Within r2SCAN-D4//ωB97X-D3(BJ), the gas-phase dissociative electron attachment e⁻ + SnCpCl3 → SnCl3 + Cp⁻ (remark: not checked against measurements) is found to have an E_th (thermochemical, 0 K) of 0.29 eV.

Within r2SCAN-D4//ωB97X-D3(BJ), electron-impact dissociative attachment of (CF₃)₂C=CH₂ gas producing (CF₃)₂CCH + H⁻ (parent molecule: hexafluoroisobutene) (remark: not checked against measurements) is found to have an E_th (thermochemical, 0 K) of 3.95 eV.

the gas-phase ion-pair formation e⁻ + SiF3(OMe) → SiF2(OMe)⁺ + F⁻ + e⁻ was studied in PBE0-D3(BJ)//ωB97X-D3(BJ) (remark: not checked against measurements), where its E_th (thermochemical, 0 K) equals 11.52 eV.

the gas-phase DI channel e⁻ + WF₃Cl → 2e⁻ + WF₃⁺ + Cl was studied in r2SCAN-D4//ωB97X-D3(BJ) (remark: not checked against measurements; a ground state's spin is unsure), where its E_th (thermochemical, 0 K) equals 12.29 eV.

the gas-phase dissociative electron attachment e⁻ + BMe2(NH2) → BMe2 + NH2⁻ was studied in B2GP-PLYP-D3(BJ)//ωB97X-D3(BJ) (remark: not checked against measurements), where its E_th (thermochemical, 0 K) equals 5.11 eV.

the gas-phase dissociative electron attachment e⁻ + S(OH)(OEt) → S(OEt)⁻ + OH was studied in B2GP-PLYP-D3(BJ)//ωB97X-D3(BJ) (remark: not checked against measurements), where its E_th (thermochemical, 0 K) equals 1.42 eV.

the gas-phase dissociative electron attachment e⁻ + ZrCl(OEt) → Zr(OEt)⁻ + Cl was studied in r2SCAN-D4//ωB97X-D3(BJ) (remark: not checked against measurements; a ground state's spin is unsure), where its E_th (thermochemical, 0 K) equals 4.87 eV.

Within PBE0-D3(BJ)//ωB97X-D3(BJ), dissociative ionization of gaseous SOF₃ into SF₃ + O⁺ + 2 e⁻ by electron impact (remark: not checked against measurements) is found to have an E_th (thermochemical, 0 K) of 17.84 eV.